Computed values

r2SCAN meta-GGA run on monoclinic AuRb4Sb (C2/c) finished: calculated direct gap Eg,dir with spin-orbit coupling included = 0.67 eV